DFT results

* GeSi3 [Pmmn], (001) surface, 5.5 Å film, hydrogen-capped: EV93 ionization potential 5.1 eV
* CdZn2Se2Te(11-20) surface [#156], 4.2 Å film: rev-vdW-DF2 ionization potential 5.7 eV
* CsTiSeS2(110) surface [#2], 10.3 Å film: DFT (PBEsol) ionization potential 4.0 eV
* VOBr2 [Immm], sheet, 3 layers: LDA+U ionization potential 6.7 eV
* Sn3S4Se2, neutral S_Se defect in a sheet, 36-atom cell: hybrid DFT (HSE06) (remark: doubtful) ionization potential 6.9 eV
* SnPt2S2Se4 [#12], two-dimensional crystal, 2 layers: optB88-vdW ionization potential 5.9 eV
* GaSBr [Pmn21], sheet, 3 layers: r2SCAN+D3(BJ) ionization potential 6.9 eV
* NaCN4H3O [Pmma], sheet, 2 layers: PBEsol+D3(BJ) ionization potential 6.6 eV
* CdZn3Te4 [Cm], (010) surface, 8.7 Å film: hybrid DFT (HSE06) ionization potential 5.8 eV
* AgSbS(100) surface [#62], 6.2 Å film: DFT (LDA) ionization potential 4.9 eV
* CsRbZn2P2(11-20) surface [#164], 4.1 Å film: DFT (LDA) ionization potential 2.8 eV
* Fr2HgF2Cl2(100) surface [#139], 7.4 Å film: DFT (r2SCAN) ionization potential 5.4 eV
* BaGaAlTe4(100) surface [#125], 16.8 Å film: BEEF-vdW ionization potential 5.7 eV
* KNaGdTaO5(100) surface [#129], 5.6 Å film: HISS ionization potential 6.6 eV
* ZnTe(10-10) surface [#186], 11.1 Å film: DFT (LDA) ionization potential 5.3 eV [observed: ZnTe (F-43m): ionisation energy = 5.79 eV]
* W2SnS4Se2, sheet: DFT (PBEsol) (remark: doubtful) ionization potential 5.4 eV